Computed values

| crystal | symmetry | theory | calculated electronic band gap [eV] |
|---|---|---|---|
| CaCoI4SbSc2 | R3m | HSE | 1.31 |
| HfAl4C4 | P-6m2 | HSE | 0.00 |
| Be3LiMg2ScSe10Zn3 | Pm | HSE | 2.53 |
| LuO6Pb2Ta | P2_1/c | HSE | 3.86 |